{"compound": "LaYFe₂CGe₂", "space_group": "#8", "method": "PBEsol+DMFT", "highest long-lived on-site d-electron moment in the paramagnetic (PM) phase [μB]": 0.230, "maximum equal-time d-shell moment [μB]": 1.764}
{"compound": "Ti₅Ru₆Zn", "space_group": "#12", "system": "point defect Hf_Ti (site 2 of 3), site fraction 1/10", "method": "PET-OMat-S (machine-learned potential)", "substitution energy [eV]": 0.05}
{"compound": "SrScP", "space_group": "#129", "system": "(100)-oriented surface, 4.2 Å thick layer", "method": "DFT-r2SCAN", "surface energy γ [J m⁻²]": 0.78}
{"compound": "MgCoF₅", "space_group": "#15", "method": "PBEsol+DMFT", "remark": "not the ground state", "highest long-lived on-site d-electron moment in the paramagnetic (PM) phase [μB]": 3.807, "maximum equal-time d-shell moment [μB]": 3.829}